We ran r2SCAN+rVV10 on Rb2PdSe2 in Immm and found that its net magnetic moment μ is 0.00 μ_B/atom.
When AgOCN in P2_1/m is calculated with r2SCAN meta-GGA, the net magnetic moment μ is 0.00 μ_B/atom.
We ran r2SCAN+rVV10 on Rb2PtC4 in P-3m1 and found that its net magnetic moment μ is 0.00 μ_B/atom.
We ran DFT (PBE) on Ho2Ir7 in R-3m (remark: 4f moments left out) and found that its net magnetic moment μ is 0.00 μ_B/atom.
We ran r2SCAN+rVV10 on MgHgTe2 in I-42d and found that its net magnetic moment μ is 0.00 μ_B/atom.
We ran DFT (PBE) on Na3Au in P6_3/mcm and found that its net magnetic moment μ is 0.00 μ_B/atom.
We ran r2SCAN+U on B-V2O5 and found that its net magnetic moment μ is 0.00 μ_B/atom.
We ran r2SCAN meta-GGA on YAcS3 in Pnma and found that its net magnetic moment μ is 0.00 μ_B/atom.
We ran r2SCAN meta-GGA on TlCuHfSe3 in Cmcm and found that its net magnetic moment μ is 0.00 μ_B/atom.
When MnSeO4 in Pnma is calculated with r2SCAN+U+rVV10, the net magnetic moment μ is 0.00 μ_B/atom.
We ran r2SCAN meta-GGA on LaMnGe2 in I-4m2 and found that its net magnetic moment μ is 0.04 μ_B/atom.
When Rb4Mg2FeCl11 in Amm2 is calculated with r2SCAN+U+rVV10, the net magnetic moment μ is 0.00 μ_B/atom.
We ran r2SCAN meta-GGA on quadruple perovskite Cu3CdMn4O12 and found that its net magnetic moment μ is 0.45 μ_B/atom.
When WMoRe2 in Fm-3m is calculated with r2SCAN meta-GGA, the net magnetic moment μ is 0.00 μ_B/atom.
When ScPt5P in P4/mmm is calculated with r2SCAN meta-GGA, the net magnetic moment μ is 0.00 μ_B/atom.
We ran r2SCAN meta-GGA on melilite-type Ba2CoSi2O7 (remark: the magnetic order is undecided) and found that its net magnetic moment μ is 0.00 μ_B/atom.
When COS in R3m is calculated with r2SCAN+rVV10, the net magnetic moment μ is 0.00 μ_B/atom.
We ran r2SCAN+U on Na2CoSiO4 in I-4 and found that its net magnetic moment μ is 0.00 μ_B/atom.
When Y2Co8Ni9 in R-3m is calculated with r2SCAN meta-GGA, the net magnetic moment μ is 0.97 μ_B/atom.
When Tl4Mg2FeCl11 in Amm2 is calculated with r2SCAN+U+rVV10, the net magnetic moment μ is 0.00 μ_B/atom.
We ran HSE06 hybrid DFT on Ca2CuO2Cl2 in I4/mmm and found that its net magnetic moment μ is 0.00 μ_B/atom.
We ran r2SCAN+U+rVV10 on Rb2CrMoCl6 in C2/c and found that its net magnetic moment μ is 0.00 μ_B/atom.
When Na3Mn2Si2O8 in P1 is calculated with DFT (PBE), the net magnetic moment μ is 0.60 μ_B/atom.
We ran r2SCAN+rVV10 on KSiB5 in P4mm and found that its net magnetic moment μ is 0.00 μ_B/atom.